Task: estimate the r2SCAN result for tetragonal Ca2Ni6P5 (I4/mmm).
Answer: plasma energy 4.10 eV, rms Fermi velocity ⟨v_F²⟩^(1/2) 4.04 ×10⁵ m/s, ρλ 12.3 ×10⁻¹⁶ Ω m², smallest principal plasma frequency 3.20 eV, plasma frequency along the direction where it is highest 4.48 eV and product of bulk resistivity and mean free path (ρ0λ) along the optimal axis 10.5 ×10⁻¹⁶ Ω m²

Q: What does r²SCAN+U give for cubic LuNi7O12 (Im-3)?
A: The plasma energy is 2.61 eV, the rms Fermi velocity ⟨v_F²⟩^(1/2) is 3.93 ×10⁵ m/s, the ρλ is 31.1 ×10⁻¹⁶ Ω m² and the spin polarization of the current is 100 %.

Q: What does r2SCAN give for rhombohedral Hf2Mg3 (R-3m)?
A: The plasma energy is 3.80 eV, the rms Fermi velocity ⟨v_F²⟩^(1/2) is 5.83 ×10⁵ m/s, the ρλ is 21.0 ×10⁻¹⁶ Ω m², the smallest principal plasma frequency is 3.26 eV, the plasma frequency along the direction where it is highest is 4.04 eV and the product of bulk resistivity and mean free path (ρ0λ) along the optimal axis is 18.4 ×10⁻¹⁶ Ω m².

Q: What does r2SCAN give for cubic Fe4PdZr (F-43m)?
A: The plasma energy is 3.07 eV, the rms Fermi velocity ⟨v_F²⟩^(1/2) is 2.26 ×10⁵ m/s, the ρλ is 16.3 ×10⁻¹⁶ Ω m² and the spin polarization of the current is 45 %.

Q: What does r2SCAN give for cubic AlCo4Ti (F-43m)?
A: The plasma energy is 3.36 eV, the rms Fermi velocity ⟨v_F²⟩^(1/2) is 2.27 ×10⁵ m/s, the ρλ is 10.6 ×10⁻¹⁶ Ω m² and the spin polarization of the current is -5 %.

Task: estimate the r2SCAN result for tetragonal CdHLaSn (P4/nmm).
Answer: plasma energy 1.35 eV, rms Fermi velocity ⟨v_F²⟩^(1/2) 4.92 ×10⁵ m/s, ρλ 147 ×10⁻¹⁶ Ω m², smallest principal plasma frequency 1.13 eV, plasma frequency along the direction where it is highest 1.44 eV and product of bulk resistivity and mean free path (ρ0λ) along the optimal axis 138 ×10⁻¹⁶ Ω m²

Q: What does r2SCAN give for Ba3TaNb4O15 (P4/mbm)?
A: The plasma energy is 1.98 eV, the rms Fermi velocity ⟨v_F²⟩^(1/2) is 4.89 ×10⁵ m/s, the ρλ is 63.1 ×10⁻¹⁶ Ω m², the smallest principal plasma frequency is 0.79 eV, the plasma frequency along the direction where it is highest is 3.25 eV and the product of bulk resistivity and mean free path (ρ0λ) along the optimal axis is 24.6 ×10⁻¹⁶ Ω m².

Task: estimate the r2SCAN result for orthorhombic NbPRh (Pnma).
Answer: plasma energy 3.02 eV, rms Fermi velocity ⟨v_F²⟩^(1/2) 2.89 ×10⁵ m/s, ρλ 16.7 ×10⁻¹⁶ Ω m², smallest principal plasma frequency 2.83 eV, plasma frequency along the direction where it is highest 3.27 eV and product of bulk resistivity and mean free path (ρ0λ) along the optimal axis 14.4 ×10⁻¹⁶ Ω m²

Task: estimate the r2SCAN result for hexagonal B6Cr2Ta (P6/mmm).
Answer: plasma energy 3.77 eV, rms Fermi velocity ⟨v_F²⟩^(1/2) 4.52 ×10⁵ m/s, ρλ 16.1 ×10⁻¹⁶ Ω m², smallest principal plasma frequency 3.04 eV, plasma frequency along the direction where it is highest 4.90 eV and product of bulk resistivity and mean free path (ρ0λ) along the optimal axis 9.33 ×10⁻¹⁶ Ω m²

Q: What does r2SCAN give for Sc3Co (Pnma)?
A: The plasma energy is 1.61 eV, the rms Fermi velocity ⟨v_F²⟩^(1/2) is 1.43 ×10⁵ m/s, the ρλ is 30.2 ×10⁻¹⁶ Ω m², the smallest principal plasma frequency is 1.36 eV, the plasma frequency along the direction where it is highest is 1.78 eV and the product of bulk resistivity and mean free path (ρ0λ) along the optimal axis is 26.6 ×10⁻¹⁶ Ω m².

Task: estimate the r2SCAN result for orthorhombic NY3Zn (Pnma).
Answer: plasma energy 1.12 eV, rms Fermi velocity ⟨v_F²⟩^(1/2) 3.15 ×10⁵ m/s, ρλ 131 ×10⁻¹⁶ Ω m², smallest principal plasma frequency 0.94 eV, plasma frequency along the direction where it is highest 1.30 eV and product of bulk resistivity and mean free path (ρ0λ) along the optimal axis 98.9 ×10⁻¹⁶ Ω m²

Task: estimate the r2SCAN result for Hf2TiAl3 (P63/mmc).
Answer: plasma energy 2.25 eV, rms Fermi velocity ⟨v_F²⟩^(1/2) 2.31 ×10⁵ m/s, ρλ 24.5 ×10⁻¹⁶ Ω m², smallest principal plasma frequency 1.82 eV, plasma frequency along the direction where it is highest 2.44 eV and product of bulk resistivity and mean free path (ρ0λ) along the optimal axis 21.7 ×10⁻¹⁶ Ω m²

Task: estimate the r2SCAN result for monoclinic CFe2Sc2Si2 (C2/m).
Answer: plasma energy 2.36 eV, rms Fermi velocity ⟨v_F²⟩^(1/2) 2.94 ×10⁵ m/s, ρλ 28.1 ×10⁻¹⁶ Ω m², smallest principal plasma frequency 1.72 eV, plasma frequency along the direction where it is highest 2.86 eV and product of bulk resistivity and mean free path (ρ0λ) along the optimal axis 18.8 ×10⁻¹⁶ Ω m²

Task: estimate the r2SCAN result for hexagonal AlC2ZnZr4 (P-6m2).
Answer: plasma energy 3.71 eV, rms Fermi velocity ⟨v_F²⟩^(1/2) 3.59 ×10⁵ m/s, ρλ 16.1 ×10⁻¹⁶ Ω m², smallest principal plasma frequency 1.74 eV, plasma frequency along the direction where it is highest 4.37 eV and product of bulk resistivity and mean free path (ρ0λ) along the optimal axis 11.8 ×10⁻¹⁶ Ω m²

Task: estimate the r2SCAN result for Sc6PdSb2 (P-62m).
Answer: plasma energy 2.23 eV, rms Fermi velocity ⟨v_F²⟩^(1/2) 2.46 ×10⁵ m/s, ρλ 25.6 ×10⁻¹⁶ Ω m², smallest principal plasma frequency 1.47 eV, plasma frequency along the direction where it is highest 3.25 eV and product of bulk resistivity and mean free path (ρ0λ) along the optimal axis 12.8 ×10⁻¹⁶ Ω m²

Task: estimate the r2SCAN result for cubic BCo3Hf (Pm-3m).
Answer: plasma energy 1.40 eV, rms Fermi velocity ⟨v_F²⟩^(1/2) 1.69 ×10⁵ m/s and ρλ 51.6 ×10⁻¹⁶ Ω m²

Q: What does r2SCAN give for tetragonal As2KRh2 (I4/mmm)?
A: The plasma energy is 3.40 eV, the rms Fermi velocity ⟨v_F²⟩^(1/2) is 5.73 ×10⁵ m/s, the ρλ is 24.9 ×10⁻¹⁶ Ω m², the smallest principal plasma frequency is 1.38 eV, the plasma frequency along the direction where it is highest is 4.05 eV and the product of bulk resistivity and mean free path (ρ0λ) along the optimal axis is 17.6 ×10⁻¹⁶ Ω m².

Task: estimate the r2SCAN result for orthorhombic Ga3Zn3Zr2 (Pmmm).
Answer: plasma energy 5.20 eV, rms Fermi velocity ⟨v_F²⟩^(1/2) 8.38 ×10⁵ m/s, ρλ 16.2 ×10⁻¹⁶ Ω m², smallest principal plasma frequency 4.75 eV, plasma frequency along the direction where it is highest 5.42 eV and product of bulk resistivity and mean free path (ρ0λ) along the optimal axis 14.4 ×10⁻¹⁶ Ω m²

Task: estimate the r2SCAN result for rhombohedral Au3Ca2Sr2 (R-3m).
Answer: plasma energy 3.27 eV, rms Fermi velocity ⟨v_F²⟩^(1/2) 3.86 ×10⁵ m/s, ρλ 20.3 ×10⁻¹⁶ Ω m², smallest principal plasma frequency 3.24 eV, plasma frequency along the direction where it is highest 3.34 eV and product of bulk resistivity and mean free path (ρ0λ) along the optimal axis 19.0 ×10⁻¹⁶ Ω m²

Task: estimate the r2SCAN result for tetragonal Ge2RuTi2 (P4/mbm).
Answer: plasma energy 2.41 eV, rms Fermi velocity ⟨v_F²⟩^(1/2) 2.79 ×10⁵ m/s, ρλ 24.8 ×10⁻¹⁶ Ω m², smallest principal plasma frequency 2.05 eV, plasma frequency along the direction where it is highest 2.99 eV and product of bulk resistivity and mean free path (ρ0λ) along the optimal axis 16.7 ×10⁻¹⁶ Ω m²

Q: What does r2SCAN give for orthorhombic Bi2LaPd8 (Immm)?
A: The plasma energy is 3.13 eV, the rms Fermi velocity ⟨v_F²⟩^(1/2) is 4.07 ×10⁵ m/s, the ρλ is 22.7 ×10⁻¹⁶ Ω m², the smallest principal plasma frequency is 2.24 eV, the plasma frequency along the direction where it is highest is 3.54 eV and the product of bulk resistivity and mean free path (ρ0λ) along the optimal axis is 18.9 ×10⁻¹⁶ Ω m².

Task: estimate the r2SCAN result for tetragonal Ag6BaSi2 (P4/mmm).
Answer: plasma energy 4.91 eV, rms Fermi velocity ⟨v_F²⟩^(1/2) 8.23 ×10⁵ m/s, ρλ 17.3 ×10⁻¹⁶ Ω m², smallest principal plasma frequency 4.88 eV, plasma frequency along the direction where it is highest 4.93 eV and product of bulk resistivity and mean free path (ρ0λ) along the optimal axis 17.0 ×10⁻¹⁶ Ω m²

Q: What does r2SCAN give for Ag2MgAlS4 (I-4)?
A: The plasma energy is 1.15 eV, the rms Fermi velocity ⟨v_F²⟩^(1/2) is 1.55 ×10⁵ m/s, the ρλ is 69.5 ×10⁻¹⁶ Ω m², the smallest principal plasma frequency is 1.08 eV, the plasma frequency along the direction where it is highest is 1.18 eV and the product of bulk resistivity and mean free path (ρ0λ) along the optimal axis is 64.5 ×10⁻¹⁶ Ω m².

Q: What does r2SCAN give for orthorhombic B4Ta2V (Immm)?
A: The plasma energy is 5.17 eV, the rms Fermi velocity ⟨v_F²⟩^(1/2) is 5.38 ×10⁵ m/s, the ρλ is 10.7 ×10⁻¹⁶ Ω m², the smallest principal plasma frequency is 4.83 eV, the plasma frequency along the direction where it is highest is 5.54 eV and the product of bulk resistivity and mean free path (ρ0λ) along the optimal axis is 8.91 ×10⁻¹⁶ Ω m².